Relaxed structures from a DFT study of Fe on In's site at the P core of the 30° Shockley partial in InP (F-43m)

They can include metastable forms and reference structures, such as a clean host or a free molecule. Learned potentials proposed many of the starting structures, and made any amorphous part.

The defect in the dipole's cell (FeIn287P288, charge -1, net moment 4 μB), relaxed in r2SCAN:
576
Lattice="22.3452 -20.4671 0.9988 21.172 20.4671 -0.9253 0 0 16.707" pbc="T T T"
P 13.004 9.787 -0.404
In 27.547 7.221 -0.255
P 27.513 9.776 -0.256
In 15.432 10.629 -0.273
In 29.907 10.65 -0.341
P 17.892 6.387 -0.226
P 25.141 6.373 -0.195
In 20.31 7.227 -0.191
P 20.285 9.782 -0.206
In 22.698 10.632 -0.202
P 15.467 13.192 -0.247
P 22.704 13.187 -0.161
In 17.892 14.043 -0.17
In 25.112 14.048 -0.195
In 25.215 3.817 -0.135
P 17.968 16.6 -0.075
P 25.145 16.598 -0.112
In 20.395 17.47 -0.053
In 15.832 0.439 0.041
In 22.934 0.412 0.024
In 27.995 -2.982 0.236
P 13.495 -0.475 0.151
In 13.529 -3.026 0.295
P 30.528 -7.234 0.394
P 32.975 -3.743 0.37
In 11.166 -6.536 0.494
In 32.948 -6.324 0.485
P 11.205 -4.022 0.518
P 8.734 -7.279 0.622
In 6.356 -2.948 0.741
In 35.417 -2.928 0.851
P 6.496 -0.42 1.03
In 4.144 0.431 1.013
P 42.968 -0.44 1.104
In 40.575 0.423 1.17
P 35.62 -0.395 1.281
P 4.42 2.983 1.254
In 6.892 3.746 1.374
P 6.93 6.336 1.44
In 35.926 3.887 1.52
P 35.968 6.439 1.559
In 9.353 7.189 1.625
P 9.83 -0.544 1.659
P 11.879 2.914 1.726
P 33.52 3.127 1.69
In 31.144 7.29 1.703
P 31.127 9.835 1.732
In 11.791 10.667 1.667
In 14.28 3.817 1.847
P 14.24 6.378 1.764
P 28.76 6.386 1.827
P 16.653 9.784 1.825
In 26.311 10.632 1.839
In 28.824 3.826 1.888
P 21.522 6.376 1.904
In 16.662 7.225 1.852
In 23.934 7.224 1.894
P 23.903 9.78 1.884
In 19.073 10.633 1.882
P 19.094 13.191 1.921
P 26.308 13.184 1.877
In 21.51 14.047 1.937
P 31.263 -0.455 1.979
P 19.179 2.975 1.954
P 26.425 2.968 1.957
In 21.591 3.821 1.969
P 21.573 16.603 2.031
In 23.987 17.474 2.003
P 24.171 -0.444 2.11
In 12.154 0.382 2.14
In 19.336 0.425 2.134
In 26.572 0.413 2.071
P 16.937 -0.427 2.186
P 19.533 -17.483 2.3
In 21.944 -16.624 2.254
P 22.008 -14.064 2.338
In 24.428 -13.219 2.347
In 21.993 -6.395 2.341
P 21.925 -3.839 2.264
In 17.091 -2.98 2.3
In 24.339 -2.996 2.271
In 33.508 0.66 2.333
In 17.2 -13.193 2.399
P 24.446 -10.657 2.375
P 17.2 -10.638 2.428
In 19.609 -9.795 2.378
In 26.869 -9.816 2.421
P 26.856 -7.254 2.387
P 19.58 -7.238 2.36
In 14.745 -6.398 2.449
P 14.699 -3.843 2.408
P 29.231 -3.841 2.357
In 31.651 -2.953 2.394
In 29.278 -6.4 2.462
In 9.923 -3.007 2.478
P 31.726 -10.696 2.564
In 12.37 -9.811 2.567
P 12.351 -7.262 2.61
P 34.162 -7.222 2.601
In 7.533 -6.419 2.718
In 36.597 -6.4 2.829
P 7.551 -3.883 2.774
Fe 7.876 0.431 2.807
P 36.66 -3.84 2.921
In 39.108 -3.008 3.019
P 2.983 -0.438 3.103
P 39.373 -0.459 3.239
In 0.603 0.434 3.163
In 36.982 0.374 3.351
P 8.143 2.766 3.415
P 37.099 2.959 3.572
In 10.535 3.692 3.744
P 10.581 6.29 3.73
In 34.772 7.272 3.665
In 32.378 3.987 3.806
P 32.342 6.516 3.796
In 12.99 7.202 3.834
P 13.004 9.78 3.773
In 29.923 10.665 3.833
In 27.554 7.239 3.917
P 27.523 9.794 3.918
In 15.427 10.634 3.903
P 15.456 13.199 3.93
P 15.519 2.971 3.97
P 30.034 2.967 3.964
In 17.944 3.815 4.027
In 25.215 3.822 4.038
P 17.886 6.374 3.952
P 25.15 6.379 3.979
In 20.304 7.223 3.987
P 20.288 9.782 3.97
In 22.702 10.639 3.975
P 22.722 13.198 4.014
In 17.882 14.042 4.011
In 25.133 14.07 3.977
In 30.12 0.387 4.106
P 22.812 2.969 4.064
P 17.947 16.6 4.114
P 25.212 16.628 4.059
In 20.37 17.466 4.126
P 27.729 -0.453 4.198
P 20.576 -0.438 4.207
In 15.636 0.424 4.231
In 22.97 0.417 4.189
P 23.137 -17.474 4.34
In 25.567 -16.628 4.344
In 20.714 -2.99 4.347
In 18.32 -16.63 4.398
P 25.634 -14.065 4.438
In 20.799 -13.212 4.432
P 23.206 -7.246 4.438
P 18.313 -3.84 4.38
P 25.562 -3.85 4.379
In 27.981 -2.997 4.42
P 13.201 -0.433 4.359
P 18.389 -14.066 4.475
In 28.064 -13.225 4.501
P 20.812 -10.651 4.465
P 28.093 -10.657 4.52
In 15.999 -9.797 4.527
In 23.228 -9.805 4.459
P 15.971 -7.246 4.519
In 18.373 -6.394 4.451
In 25.627 -6.407 4.464
P 32.99 -3.731 4.543
In 13.457 -2.98 4.474
P 13.598 -10.652 4.622
In 30.519 -9.803 4.631
P 30.533 -7.227 4.569
In 11.104 -6.338 4.665
In 32.952 -6.315 4.66
P 11.038 -3.75 4.673
P 8.729 -7.253 4.796
In 6.45 -2.919 4.885
P 6.806 -0.368 4.872
In 35.458 -2.97 5.021
In 4.356 0.417 5.115
In 33.594 0.653 5.131
P 42.887 -0.442 5.291
In 40.499 0.427 5.373
P 4.461 2.979 5.416
In 6.914 3.796 5.434
P 35.84 -0.471 5.485
P 6.937 6.366 5.587
In 35.952 3.896 5.678
P 35.976 6.445 5.742
In 9.364 7.198 5.782
In 11.793 10.671 5.839
P 11.836 2.886 5.921
P 33.564 3.105 5.863
P 14.227 6.358 5.946
In 31.138 7.3 5.902
P 31.125 9.843 5.913
In 14.261 3.791 6.033
In 28.812 3.831 6.03
P 28.755 6.391 6
In 16.652 7.215 6.026
P 16.649 9.777 5.997
In 26.31 10.628 6.015
P 19.186 2.975 6.127
P 26.415 2.969 6.131
In 21.598 3.82 6.144
P 21.525 6.376 6.079
In 23.936 7.223 6.067
P 23.903 9.778 6.059
In 19.07 10.628 6.055
P 19.097 13.187 6.092
P 26.3 13.18 6.057
In 21.513 14.049 6.105
In 23.994 17.488 6.149
P 31.469 -0.383 6.181
P 21.581 16.606 6.193
P 16.957 -0.435 6.277
P 24.144 -0.448 6.302
In 19.352 0.423 6.267
In 26.535 0.414 6.272
In 21.928 -16.619 6.431
P 19.515 -17.48 6.477
P 22.002 -14.059 6.516
In 24.421 -13.207 6.52
P 19.578 -7.237 6.544
In 21.991 -6.396 6.523
P 14.701 -3.855 6.531
P 21.921 -3.841 6.45
P 29.258 -3.818 6.531
In 17.092 -2.987 6.454
In 24.334 -2.998 6.453
In 17.207 -13.189 6.576
P 17.201 -10.635 6.613
P 24.447 -10.646 6.55
In 19.61 -9.794 6.559
In 26.871 -9.805 6.598
P 26.866 -7.242 6.564
In 14.751 -6.408 6.605
In 29.29 -6.382 6.637
In 31.681 -2.908 6.57
In 12.088 0.401 6.557
P 31.729 -10.69 6.737
In 12.371 -9.816 6.702
P 12.351 -7.268 6.693
P 34.161 -7.22 6.777
In 7.523 -6.426 6.897
In 9.924 -3.092 6.911
In 36.595 -6.402 7.018
P 7.519 -3.88 6.979
P 36.648 -3.844 7.128
In 39.088 -2.993 7.208
P 3.025 -0.419 7.171
In 7.66 0.429 7.17
In 0.628 0.434 7.273
P 39.313 -0.441 7.463
In 36.922 0.453 7.606
P 8.088 2.951 7.58
P 9.92 -0.623 7.737
P 37.1 3.01 7.763
In 34.76 7.284 7.841
In 10.551 3.733 7.938
P 10.573 6.317 7.907
P 13.005 9.788 7.949
In 32.364 3.904 7.954
P 32.351 6.458 7.962
In 12.991 7.213 8.01
In 29.905 10.653 8.011
P 15.551 2.975 8.143
P 29.997 3 8.129
P 17.893 6.388 8.127
In 27.547 7.221 8.098
P 20.284 9.783 8.147
P 27.512 9.777 8.096
In 15.433 10.63 8.079
P 15.468 13.193 8.106
In 30.176 0.452 8.211
P 22.809 2.966 8.245
In 17.962 3.835 8.198
In 25.215 3.818 8.218
P 25.141 6.373 8.158
In 20.311 7.227 8.162
In 22.698 10.631 8.151
P 22.7 13.187 8.191
In 17.893 14.044 8.182
In 25.107 14.043 8.154
P 25.132 16.596 8.236
P 27.781 -0.436 8.344
P 17.969 16.601 8.277
In 20.395 17.471 8.297
P 20.529 -0.433 8.393
In 15.849 0.44 8.386
In 22.934 0.411 8.377
P 23.145 -17.475 8.503
In 25.574 -16.621 8.495
In 20.696 -2.986 8.525
P 13.513 -0.479 8.489
In 18.332 -16.619 8.584
P 25.634 -14.061 8.603
In 20.802 -13.207 8.612
P 20.818 -10.648 8.643
In 23.233 -9.802 8.638
P 23.214 -7.243 8.614
In 18.358 -6.389 8.63
In 25.633 -6.399 8.64
P 18.289 -3.832 8.559
P 25.575 -3.841 8.554
In 13.541 -3.033 8.646
In 27.995 -2.982 8.589
P 18.393 -14.058 8.655
In 28.066 -13.233 8.667
P 28.093 -10.663 8.693
In 15.982 -9.793 8.706
P 15.95 -7.236 8.7
P 30.529 -7.231 8.746
P 32.976 -3.741 8.723
P 13.571 -10.626 8.799
In 30.518 -9.806 8.805
In 11.172 -6.562 8.837
In 32.949 -6.322 8.838
P 11.22 -4.048 8.845
P 8.731 -7.273 8.968
In 6.35 -2.995 9.085
In 35.418 -2.927 9.204
P 6.402 -0.435 9.212
In 4.065 0.463 9.341
P 42.971 -0.438 9.451
In 40.576 0.423 9.521
P 35.622 -0.394 9.636
P 4.409 3 9.603
In 6.864 3.823 9.655
P 6.922 6.384 9.779
In 35.926 3.888 9.874
P 35.967 6.44 9.914
P 9.968 -0.634 9.98
P 33.521 3.127 10.043
In 9.359 7.2 9.97
In 11.794 10.671 10.019
P 11.888 2.921 10.073
P 14.242 6.382 10.118
In 31.143 7.291 10.056
P 31.126 9.837 10.083
In 14.296 3.823 10.198
In 28.824 3.826 10.242
P 28.76 6.386 10.181
In 16.665 7.227 10.205
In 23.934 7.224 10.247
P 16.653 9.786 10.178
P 23.903 9.78 10.237
In 19.073 10.633 10.235
In 26.311 10.63 10.192
P 26.305 13.184 10.228
P 31.263 -0.454 10.332
P 19.18 2.975 10.308
P 26.425 2.968 10.311
In 21.592 3.821 10.322
P 21.523 6.376 10.258
P 19.093 13.191 10.274
In 21.509 14.047 10.29
In 26.572 0.413 10.425
P 21.569 16.604 10.383
In 23.982 17.47 10.354
P 16.939 -0.427 10.539
P 24.171 -0.444 10.464
In 12.237 0.408 10.494
In 19.339 0.425 10.488
In 21.943 -16.623 10.604
P 21.924 -3.839 10.618
In 24.339 -2.996 10.625
P 19.533 -17.483 10.653
P 22.008 -14.063 10.692
In 24.426 -13.216 10.697
P 24.446 -10.654 10.729
In 19.609 -9.794 10.732
P 26.856 -7.252 10.741
P 19.58 -7.238 10.714
In 21.993 -6.395 10.695
P 29.231 -3.841 10.711
In 17.095 -2.98 10.653
In 31.652 -2.952 10.748
In 33.509 0.66 10.686
In 17.2 -13.193 10.754
P 17.2 -10.638 10.782
In 26.868 -9.813 10.773
In 14.746 -6.402 10.802
In 29.278 -6.399 10.815
P 14.703 -3.846 10.762
In 9.959 -3.097 10.83
P 31.727 -10.688 10.916
In 12.371 -9.815 10.921
P 12.351 -7.266 10.963
P 34.164 -7.219 10.954
In 7.532 -6.428 11.07
P 7.555 -3.878 11.128
In 36.599 -6.399 11.182
In 7.816 0.427 11.161
P 36.661 -3.839 11.274
In 39.11 -3.007 11.372
P 2.979 -0.438 11.454
In 0.592 0.433 11.517
P 39.377 -0.458 11.594
In 36.985 0.374 11.706
P 8.132 2.928 11.737
P 37.1 2.96 11.926
In 34.772 7.273 12.02
In 10.589 3.719 12.104
P 10.583 6.307 12.083
P 32.342 6.516 12.148
P 13.005 9.786 12.127
In 32.378 3.987 12.159
In 12.997 7.21 12.189
In 29.923 10.664 12.185
P 15.522 2.971 12.325
P 30.034 2.967 12.317
P 17.885 6.374 12.306
P 25.149 6.379 12.332
In 20.304 7.222 12.341
In 27.554 7.238 12.271
P 20.286 9.78 12.324
P 27.522 9.793 12.272
In 15.43 10.637 12.257
In 22.7 10.635 12.329
P 15.456 13.201 12.284
In 25.127 14.054 12.333
P 22.812 2.969 12.418
In 17.947 3.816 12.381
In 25.214 3.822 12.391
P 22.716 13.193 12.368
In 17.882 14.043 12.366
P 25.193 16.613 12.414
In 22.969 0.417 12.543
In 30.121 0.387 12.46
P 17.948 16.601 12.468
In 20.371 17.466 12.482
P 27.73 -0.453 12.551
P 20.575 -0.438 12.564
In 15.649 0.424 12.591
P 23.134 -17.475 12.693
In 25.557 -16.618 12.699
P 25.562 -3.851 12.734
P 18.312 -3.839 12.736
In 20.714 -2.99 12.702
P 13.213 -0.433 12.723
In 18.321 -16.63 12.752
P 18.39 -14.066 12.829
P 25.631 -14.058 12.792
In 20.8 -13.212 12.787
P 20.813 -10.651 12.819
In 23.229 -9.805 12.815
P 23.207 -7.246 12.792
In 18.373 -6.394 12.805
In 25.628 -6.409 12.82
In 13.467 -2.983 12.829
In 27.981 -2.997 12.774
In 28.058 -13.217 12.861
P 28.092 -10.652 12.874
In 15.998 -9.797 12.882
P 15.97 -7.245 12.875
P 30.533 -7.225 12.923
P 32.99 -3.73 12.897
P 13.597 -10.65 12.98
In 30.52 -9.801 12.986
In 11.109 -6.352 13.027
In 32.953 -6.314 13.014
P 11.051 -3.764 13.044
P 8.728 -7.252 13.151
In 6.437 -2.992 13.265
In 35.459 -2.97 13.375
P 6.738 -0.436 13.367
In 4.298 0.42 13.495
In 33.595 0.653 13.485
P 42.895 -0.442 13.654
In 40.505 0.426 13.729
P 35.842 -0.471 13.838
P 4.447 2.978 13.77
In 6.889 3.805 13.834
P 6.934 6.372 13.945
In 35.953 3.895 14.032
P 35.976 6.445 14.095
In 9.364 7.198 14.145
P 33.564 3.105 14.216
In 11.793 10.672 14.195
P 11.836 2.886 14.282
P 14.227 6.359 14.3
In 31.138 7.301 14.255
P 31.125 9.843 14.266
In 14.263 3.791 14.389
In 28.812 3.831 14.384
P 21.524 6.375 14.433
P 28.755 6.391 14.354
In 16.652 7.215 14.381
In 23.936 7.221 14.421
P 16.648 9.777 14.352
P 23.902 9.777 14.414
In 19.07 10.627 14.41
In 26.31 10.625 14.37
P 19.096 13.186 14.447
P 26.3 13.177 14.413
P 31.469 -0.383 14.535
P 19.185 2.974 14.482
P 26.416 2.969 14.484
In 21.597 3.819 14.498
In 21.512 14.046 14.463
P 21.579 16.603 14.548
In 23.993 17.479 14.516
P 16.955 -0.435 14.641
In 19.35 0.423 14.625
In 26.535 0.414 14.626
P 24.145 -0.448 14.656
P 19.516 -17.481 14.831
In 21.93 -16.621 14.789
P 21.921 -3.841 14.804
In 17.091 -2.987 14.811
In 24.335 -2.998 14.807
P 22.004 -14.061 14.87
In 17.207 -13.189 14.93
In 24.422 -13.208 14.881
P 24.448 -10.648 14.906
In 19.61 -9.794 14.913
P 19.578 -7.237 14.898
P 26.867 -7.246 14.92
In 21.991 -6.397 14.877
P 14.7 -3.853 14.892
P 29.258 -3.819 14.884
In 31.681 -2.908 14.924
In 12.073 0.394 14.919
P 17.201 -10.635 14.967
In 26.874 -9.811 14.96
In 14.75 -6.406 14.961
In 29.29 -6.383 14.992
P 31.728 -10.69 15.091
In 12.369 -9.812 15.061
P 12.35 -7.264 15.061
P 34.161 -7.219 15.131
In 7.526 -6.436 15.262
In 9.922 -3.079 15.276
In 36.595 -6.402 15.373
P 7.526 -3.895 15.357
P 36.648 -3.844 15.482
In 39.089 -2.993 15.563
P 3.032 -0.431 15.561
In 0.636 0.431 15.644
In 7.657 0.426 15.641
P 39.314 -0.441 15.817
P 8.085 2.955 15.946
In 36.923 0.453 15.96
P 9.924 -0.618 16.098
P 37.1 3.009 16.116
In 34.759 7.285 16.195
In 10.55 3.729 16.306
In 32.364 3.904 16.307
P 10.572 6.315 16.264
P 32.351 6.459 16.315
In 12.989 7.212 16.367
P 15.547 2.975 16.5
P 29.997 3 16.482
In 30.176 0.452 16.564
P 22.808 2.966 16.598
In 17.958 3.834 16.553
P 20.529 -0.434 16.748
P 27.782 -0.437 16.697
P 23.147 -17.478 16.86
In 18.333 -16.62 16.938
In 25.577 -16.629 16.869
P 18.289 -3.832 16.914
P 25.575 -3.842 16.907
In 20.695 -2.986 16.879
P 18.393 -14.059 17.009
P 25.638 -14.067 16.96
In 28.075 -13.252 17.046
In 20.803 -13.208 16.967
P 20.818 -10.648 16.996
In 23.233 -9.803 16.993
P 23.214 -7.244 16.968
In 18.358 -6.389 16.983
In 25.634 -6.4 16.994
P 28.095 -10.677 17.054
In 15.982 -9.792 17.06
P 15.95 -7.236 17.055
P 13.571 -10.625 17.155
In 30.517 -9.81 17.163
